First-principles data

1. K2Li2HfS4 (C2/m), [010], [001] shear strain component = +1.12%: r2SCAN strain energy 0.134 meV atom⁻¹, τ_shear 0.179 GPa
2. D019 trititanium aluminide, (11-20) in-plane biaxial strain of +0.5%: N12 strain energy 0.342 meV atom⁻¹, direction-averaged in-plane stress σip (positive for tension) 1.016 GPa
3. AuIn2 (Pnma), under biaxial strain of -3% in the (001) plane, other dimensions fixed: PET-MAD-S 1.6 (machine-learned potential) strain energy 15.64 meV atom⁻¹, direction-averaged in-plane stress σip (positive for tension) -4.051 GPa
4. A15 Cr3Pt (Pm-3n), +2.25% biaxial strain in the (111) plane, other dimensions held: PET-OMat-S (machine-learned potential) strain energy 10.57 meV atom⁻¹, direction-averaged in-plane stress σip (positive for tension) 5.460 GPa
5. CH3N3O2S (P-1), ε_[001] = +3%, uniaxial: rVV10 strain energy 0.221 meV atom⁻¹, stress along the uniaxial loading direction (positive for tension) 0.191 GPa
6. PdIn2Br4Cl2 (I4/mmm), ε_[001] = -1%, uniaxial: LDA strain energy 0.156 meV atom⁻¹, stress along the uniaxial loading direction (positive for tension) -0.065 GPa
7. C7H7ClO4 (P-1), (010) in-plane biaxial strain of +3%: rVV10 strain energy 1.056 meV atom⁻¹, direction-averaged in-plane stress σip (positive for tension) 0.540 GPa
8. CuZn2P2O8 (P-1), (100) in-plane biaxial strain of -2.4%: MACE-MPA-0 (machine-learned potential) strain energy 5.442 meV atom⁻¹, direction-averaged in-plane stress σip (positive for tension) -3.252 GPa
9. Hf2TiPd4P4 (Pm), -2.25% uniaxial strain along [001], other dimensions held: GAM strain energy 8.589 meV atom⁻¹, stress along the uniaxial loading direction (positive for tension) -7.474 GPa
10. RuCo3Ni3 (R3m), under biaxial strain of +2.25% in the (0001) plane, other dimensions fixed: PET-OMat-S (machine-learned potential) strain energy 16.67 meV atom⁻¹, direction-averaged in-plane stress σip (positive for tension) 9.961 GPa
11. Fe2Sb3 (R-3c), (0001) in-plane biaxial strain of +0.75%: HSE06 (remark: doubtful) strain energy 0.579 meV atom⁻¹, direction-averaged in-plane stress σip (positive for tension) 0.648 GPa
12. In5GaP3Sb3 (P3m1), ε_[0001] = +1.2%, uniaxial: r2SCAN strain energy 1.263 meV atom⁻¹, stress along the uniaxial loading direction (positive for tension) 1.159 GPa